Task: estimate the r²SCAN result for Rb4Mn3O6 (space group P-1).
Answer: net magnetic moment μ 0.0 Bohr magnetons per atom

Q: What does r²SCAN give for Ti$_{2}$NbO$_{6}$ (space group No. 21)?
A: The net magnetic moment μ is 0.1 Bohr magnetons per atom.

Task: estimate the PBEsol result for L12 Ni$_{3}$Fe.
Answer: net magnetic moment μ 1.2 Bohr magnetons per atom
In the lab, Ni3Fe (Pm-3m) shows a saturation moment per atom of 1.22 μB (single crystal, 300 K, atomically ordered, volume magnetization).

Task: estimate the LAK result for Fe$_{2}$MoB$_{4}$ (space group No. 71) (-1.5% uniaxial strain along [001]) (remark: doubtful: the cells may be in different spin or electronic states, so their differences needn't come from the stated change).
Answer: net magnetic moment μ 0.4 Bohr magnetons per atom

Task: estimate the r²SCAN result for Fe2Bi2Pb4O13 (space group Imm2).
Answer: net magnetic moment μ 0.4 Bohr magnetons per atom

Q: What does PBEsol give for corundum vanadium sesquioxide (at 15 GPa)?
A: The net magnetic moment μ is 0.4 Bohr magnetons per atom.

Task: estimate the PBEsol result for FeMn2Pt (space group Pmmm) (on the lattice of FePd2Pt).
Answer: net magnetic moment μ 2.5 Bohr magnetons per atom

Task: estimate the TPSS result for Sr2HfMnO6 (space group P4/mmm) (-3% uniaxial strain along [001]) (remark: not the ground state).
Answer: net magnetic moment μ 0.3 Bohr magnetons per atom